DFT results

Crystal, Symmetry, System, Functional, Remark, Result
boron arsenide, -, "zinc hopping between interstitial positions, zinc-blende, 2+ charge state", HSE06, this method missed its lab check, activation energy for 3D migration 1.52 eV
tetragonal magnesium orthotitanate, -, "V_Mg defect, at (0, 0.25, 0), Wyckoff 4a", r2SCAN with HSE06 band edges, -, triple donor level (+2/+3) above Ev 0.61 eV; triple donor level (+2/+3) below Ec 4.62 eV; double donor level (+1/+2) above Ev 1.06 eV; double donor level (+1/+2) below Ec 4.17 eV; double acceptor level (-2/-1) above Ev 1.86 eV; double acceptor level (-2/-1) below Ec 3.37 eV
ZnPt3O6(021) surface, "Cmmm, #65", "top layer 2 O, then O", r2SCAN, -, E_surf 1.4 J/m^2
Tm4O4(BO3)Cl, "P21/c, #14", Be_B defect, r2SCAN with HSE06 band edges, -, 300 K emission peak width (FWHM) for capture of a CBM electron by the 0 charge state 0.73 eV